DFT results

We ran r²SCAN+rVV10 on an unsupported (001) nanosheet comprising 6 cationic layers of antipolar Pbca-Hf₀.₅Zr₀.₅O₂ (+3% equibiaxial strain, adsorbate-free, plane-by-plane Hf/Zr alternation, hkl relative to a 10.0 × 5.2 × 5.1 Å cell) (remark: not checked against measurements) and found that its mean interplanar spacing of cation planes 1 and 2 over both film surfaces, indexed from each surface inwards is 2.557 Å, its mean interplanar spacing of cation planes 2 and 3 over both film surfaces, indexed from each surface inwards is 2.508 Å and its mean interplanar spacing of cation planes 3 and 4 over both film surfaces, indexed from each surface inwards is 2.490 Å.

We ran r²SCAN+rVV10 on an isolated slab with 5 metal-atom layers built from bulk P42/nmc HfO₂ in the (101) orientation (top and bottom surfaces each with 4 additional O bonded as peroxide per 45 Å² in-plane cell, indices in the 3.6 × 3.6 × 5.2 Å basis) (remark: not checked against measurements; the film left that phase as it relaxed, and what it became depends on the search) and found that its distance between cation planes 1 and 2, counting from the side with the higher vacuum potential is 3.111 Å, its distance between cation planes 2 and 3, counting from the side with the higher vacuum potential is 3.081 Å, its distance between cation planes 3 and 4, counting from the side with the higher vacuum potential is 3.085 Å and its distance between cation planes 4 and 5, counting from the side with the higher vacuum potential is 3.245 Å.

We ran r²SCAN+rVV10 on a free-standing (101) slab of polar orthorhombic (Pca21) ZrO₂ with 8 cation layers (polarization along c, 1 NH₂⁻ adsorbed on the positive surface and 1 H⁺ on the negative surface per 37 Å² cell) (remark: not checked against measurements) and found that its interlayer spacing between cation layers 1 and 2 (numbered from the positively polarized surface) is 1.666 Å, its interlayer spacing between cation layers 2 and 3 (numbered from the positively polarized surface) is 1.866 Å, its interlayer spacing between cation layers 3 and 4 (numbered from the positively polarized surface) is 1.834 Å, its interlayer spacing between cation layers 4 and 5 (numbered from the positively polarized surface) is 1.836 Å, its interlayer spacing between cation layers 5 and 6 (numbered from the positively polarized surface) is 1.799 Å and its interlayer spacing between cation layers 6 and 7 (numbered from the positively polarized surface) is 1.926 Å.